Within PW91, a (0 1 0)-oriented ordered Sn0.5Ge0.5O2 surface (Cmmm) (thickness t = 6.6 Å) (remark: doubtful: it includes the strain energy of another functional's geometry) is found to have a surface energy per unit area of 0.8 J/m².
The (11-20) surface of LaLuO3 (P3m1) (3.7 Å film) was studied in DFT-PBEsol, where its surface energy per unit area equals 1.0 J/m².
The (010) surface of Ag2CuAl (Cm) (5.9 Å film) was studied in DFT (LDA) (remark: doubtful: it includes the strain energy of another functional's geometry), where its surface energy per unit area equals 1.6 J/m².
a (11-20)-oriented In3AgNi surface (P3m1) (thickness t = 4.6 Å) was studied in DFT (LDA) (remark: doubtful: it includes the strain energy of another functional's geometry), where its surface energy per unit area equals 0.9 J/m².